Calculated properties

Sr2Mn3O8 (R-3m) by r2SCAN -> ρ 4.75 g/cc, energy above the lowest-energy combination of other phases 95 meV/atom, crystal binding energy relative to isolated atoms 5.17 eV/atom
Cu2SnSeS2 (Imm2) by r2SCAN+rVV10, from the elastic constants -> polycrystalline P-wave velocity VP 4.61 km s⁻¹, polycrystalline transverse sound velocity 2.31 km s⁻¹, elastic Debye temperature 277 K
silver cadmium aluminum telluride (AgCdAlTe3) (Cc) by r2SCAN+rVV10 -> modulus of rigidity 15 GPa, Young's modulus 42 GPa
CeRh3B (Pm-3m) by r2SCAN+rVV10 (remark: the magnetic order is undecided) -> magnetic moment per atom 0.03 μB/atom
sodium neodymium palladium oxide (NaNdPdO3) (C2/m) by GW (G0W0 from r2SCAN) (remark: 4f levels left out) -> calculated E_gap 2.29 eV
lutetium copper oxide (Lu2Cu2O5) (Pna21) by HSE06 -> calculated direct gap Eg^dir 3.65 eV, ρ 8.16 g/cc, energy above the lowest-energy combination of other phases 5 meV/atom
barium neodymium nickel oxide (BaNd2NiO5) (Immm), (0 1 3) surface plane by r2SCAN+U -> specific surface energy 0.96 J/m²
cubic BAs (F-43m) by r2SCAN -> calculated direct gap Eg^dir 3.44 eV; vs experiment: smallest direct gap = 4.12 eV (298 K, ellipsometry)